the study of doping limits (r2SCAN+rVV10, against HSE06's band edges) predicts that Ga4GeSb2Se (space group I-42m) has an n-type doping limit below the conduction band minimum of 0.40 eV and an EF − EV at the p-type doping limit of 0.08 eV. the study of doping limits (r2SCAN, against HSE06's band edges) predicts that Ga2SiS (space group I-42d) has an n-type doping limit below the conduction band minimum of 0.57 eV and an EF − EV at the p-type doping limit of 0.47 eV.